At the r2SCAN+rVV10 level, MoCu2Se4 [I-42m] shows a highest phonon frequency of 343 cm-1, a highest longitudinal phonon frequency at gamma of 343 cm-1, a mean phonon frequency of 168 cm-1, a Debye temperature of the mean phonon frequency of 322 K, a widest phonon gap of 64 cm-1 and a zero point energy of 31.3 meV/atom. At the r2SCAN+U level, BaV2P4O14 [P-1] shows a highest phonon frequency of 1275 cm-1, a highest longitudinal phonon frequency at gamma of 1269 cm-1, a mean phonon frequency of 504 cm-1, a Debye temperature of the mean phonon frequency of 966 K, a widest phonon gap of 126 cm-1 and a zero point energy of 93.7 meV/atom.